Calculated properties

- NaYRuH6 [F-43m], Y vacancy, in the growth that favours it most: r²SCAN with HSE06 band edges (remark: further charges may be stable) formation energy in the +3 charge state with the Fermi level at the valence band maximum 4.24 eV, formation energy in the +2 charge state with the Fermi level at the valence band maximum 4.61 eV, formation energy in the +1 charge state with the Fermi level at the valence band maximum 5.62 eV, formation energy in the 0 charge state with the Fermi level at the valence band maximum 7.06 eV, formation energy in the -1 charge state with the Fermi level at the valence band maximum 8.67 eV, formation energy in the -2 charge state with the Fermi level at the valence band maximum 11.55 eV
- Al$_2$GaN$_3$ [Cm], magnesium dopant on an aluminum site (Mg$_\text{Al}$), lattice site 2a (0.39 0 0.28), growth environment most favourable for its incorporation: r²SCAN with HSE06 band edges (remark: further charges may be stable) formation energy in the 0 charge state with the Fermi level at the valence band maximum 2.03 eV, formation energy in the -1 charge state with the Fermi level at the valence band maximum 2.88 eV
- BiSb$_3$Se$_6$ [P2$_1$/m], antisite antimony on the bismuth sublattice (Sb$_\text{Bi}$), under the most favorable growth conditions for the defect: r²SCAN+rVV10 with HSE06 band edges formation energy in the 0 charge state with the Fermi level at the valence band maximum 0.02 eV, formation energy in the -2 charge state with the Fermi level at the valence band maximum 2.21 eV
- Zn$_3$CdSe$_4$ [P$\bar{4}$m2], selenium self-interstitial (Se$_\text{i}$), under the most favorable growth conditions for the defect: r²SCAN+rVV10 with HSE06 band edges formation energy in the +2 charge state with the Fermi level at the valence band maximum 1.75 eV, formation energy in the +1 charge state with the Fermi level at the valence band maximum 1.52 eV, formation energy in the 0 charge state with the Fermi level at the valence band maximum 1.75 eV, formation energy in the -1 charge state with the Fermi level at the valence band maximum 4.54 eV, formation energy in the -2 charge state with the Fermi level at the valence band maximum 6.67 eV
- Zn$_5$Se$_4$S [R3m], lithium dopant on a zinc site (Li$_\text{Zn}$), lattice site 3a (0 0 0), growth environment most favourable for its incorporation: r²SCAN with HSE06 band edges formation energy in the +1 charge state with the Fermi level at the valence band maximum 1.60 eV, formation energy in the 0 charge state with the Fermi level at the valence band maximum 0.83 eV, formation energy in the -1 charge state with the Fermi level at the valence band maximum 0.94 eV
- MgSiAsP [Cc], carbon dopant on an arsenic site (C$_\text{As}$), under the most favorable growth conditions for the defect: r²SCAN with HSE06 band edges (remark: further charges may be stable) formation energy in the +1 charge state with the Fermi level at the valence band maximum 3.36 eV, formation energy in the 0 charge state with the Fermi level at the valence band maximum 3.14 eV, formation energy in the -1 charge state with the Fermi level at the valence band maximum 3.28 eV
- GaInZnO$_4$ [R3m], lanthanum dopant on an indium site (La$_\text{In}$), under the most favorable growth conditions for the defect: r²SCAN with HSE06 band edges formation energy in the 0 charge state with the Fermi level at the valence band maximum 1.24 eV
- BiMgBa$_2$Sb [Cmc2$_1$], oxygen dopant on a bismuth site (O$_\text{Bi}$), under the most favorable growth conditions for the defect: r²SCAN+rVV10 with HSE06 band edges formation energy in the +1 charge state with the Fermi level at the valence band maximum 1.64 eV, formation energy in the 0 charge state with the Fermi level at the valence band maximum 2.52 eV, formation energy in the -1 charge state with the Fermi level at the valence band maximum 3.83 eV, formation energy in the -2 charge state with the Fermi level at the valence band maximum 5.09 eV, formation energy in the -3 charge state with the Fermi level at the valence band maximum 6.94 eV
- In$_2$TeSe [P$\bar{6}$m2], vacant selenium site (Vac$_\text{Se}$), under the most favorable growth conditions for the defect: r²SCAN+rVV10 with HSE06 band edges formation energy in the +1 charge state with the Fermi level at the valence band maximum 1.97 eV, formation energy in the 0 charge state with the Fermi level at the valence band maximum 1.60 eV, formation energy in the -1 charge state with the Fermi level at the valence band maximum 2.22 eV
- Ruddlesden-Popper Sr2SnO4 [I4/mmm], interstitial Sr, in the growth that favours it most: r²SCAN with HSE06 band edges (remark: further charges may be stable) formation energy in the +2 charge state with the Fermi level at the valence band maximum -2.12 eV, formation energy in the +1 charge state with the Fermi level at the valence band maximum 2.35 eV, formation energy in the 0 charge state with the Fermi level at the valence band maximum 6.84 eV
- inverse spinel SnZn$_2$O$_4$ [Imma], nitrogen dopant on an oxygen site (N$_\text{O}$), Wyckoff position 8i (0.23, 0.25, 0.0), at the chemical potential limit that most favours the defect: r²SCAN with HSE06 band edges formation energy in the 0 charge state with the Fermi level at the valence band maximum 2.79 eV, formation energy in the -1 charge state with the Fermi level at the valence band maximum 4.34 eV
- CsSmC$_2$O$_6$ [C2/c], cesium self-interstitial (Cs$_\text{i}$), under the most favorable growth conditions for the defect: r²SCAN with HSE06 band edges (remark: further charges may be stable) formation energy in the +1 charge state with the Fermi level at the valence band maximum -0.23 eV